{"formula": "monoclinic Al4Ni", "sg": "C2/m, No. 12", "xc": "PBEsol+DMFT", "calculated band gap [eV]": 0.00}
{"formula": "tetragonal Ti8In(001) slab", "sg": "I4/mmm, No. 139", "case": "t_film = 5.9 Å", "xc": "HISS", "calculated band gap [eV]": 0.00}
{"formula": "hexagonal MoPt5(10-10) slab", "sg": "P-62m, No. 189", "case": "t_film = 4.1 Å", "xc": "PBEsol+DMFT", "calculated band gap [eV]": 0.00}
{"formula": "trirutile-type MgBi2O6(001) slab", "case": "t_film = 14.7 Å", "xc": "GW (G0W0 from r²SCAN)", "calculated band gap [eV]": 1.93, "expt.": "bulk MgBi2O6 (P42/mnm): optical gap = 1.8 eV (diffuse reflectance)"}
{"formula": "CuAg3Sb4S8", "sg": "Pm", "xc": "LDA", "calculated band gap [eV]": 0.90}
{"formula": "Sc3Ir2In3", "case": "(10-10)-oriented slab, approximately 13 Å thick, indexed in the ordered unit cell, with Mg on the outermost Sc sites", "xc": "r²SCAN", "calculated band gap [eV]": 0.00}
{"formula": "Cs2RuF2IBr3", "sg": "Fmm2", "xc": "PBEsol", "calculated band gap [eV]": 0.20}
{"formula": "monoclinic Y2Rh2Zn(100) slab", "sg": "C2/c, No. 15", "case": "t_film = 9.5 Å", "xc": "HSE12s", "calculated band gap [eV]": 0.00}
{"formula": "CdAtCl", "sg": "C2", "xc": "HISS+SOC", "calculated band gap [eV]": 2.66}
{"formula": "tetragonal FePd3(100) slab", "sg": "I4/mmm, No. 139", "case": "t_film = 7.7 Å", "xc": "HSE06", "calculated band gap [eV]": 0.00, "expt.": "bulk FePd3 (Pm-3m): band gap = 0 eV (a metal, no gap)"}
{"formula": "tetragonal CaRuCoSi2(100) slab", "sg": "I-4m2, No. 119", "case": "t_film = 8.0 Å", "xc": "WC", "calculated band gap [eV]": 0.00}
{"formula": "tetragonal Ti3Rh2Pd", "sg": "P4/mmm, No. 123", "xc": "HSE06", "calculated band gap [eV]": 0.00}
{"formula": "monoclinic AuHgS", "sg": "C2/m, No. 12", "xc": "evGW0@r²SCAN", "calculated band gap [eV]": 1.40}
{"formula": "orthorhombic thallium fluoride(010) slab", "sg": "Pmmn, No. 59", "case": "t_film = 17.8 Å", "xc": "HSE06", "calculated band gap [eV]": 4.11}
{"formula": "tetragonal PdZrAs2(100) slab", "sg": "P4/nmm, No. 129", "case": "t_film = 3.9 Å", "xc": "r²SCAN+D3(BJ)", "calculated band gap [eV]": 0.00}
{"formula": "trigonal NaFeO6I(11-20) slab", "sg": "P312, No. 149", "case": "t_film = 5.0 Å", "xc": "HISS", "calculated band gap [eV]": 3.74}